When the gas-phase reaction Ta(tBu)F4 → TaF4 + tBu is calculated with PBE0-D3(BJ), the Ta-L bond length in the reactant (L = leaving ligand, bound through C) is 2.139 Å, the total Wiberg-Mayer bond order to the leaving ligand is 0.86, the inverse compliance constant of the breaking bond is 201 N/m, the Bader fragment charge of the leaving ligand before dissociation is -0.28 e and the electronic dissociation energy to unrelaxed fragments is 327 kJ/mol.